First-principles data

Si3N4 (amorphous, 4.3 NH2 + 4.3 NH per nm²), surface N atom (bonded to H and Si, and to C of the adsorbate; 0.4 Å below the adsorbate-free surface's top heavy atom) beside reacted MeCHO (inserted into a surface Si-N bond), surface concentration Γ = 0.86 nm⁻²
functional: r2SCAN on r2SCAN+rVV10 geometries
remark: one small patch, and a learned potential made the glass; the surface is metastable, as it has a lower form; other products may be lower
atoms-in-molecules (AIM) charge on N in the ground state: -1.61 e
QTAIM charge of N in the presence of the core hole, including the hole's charge: -1.41 e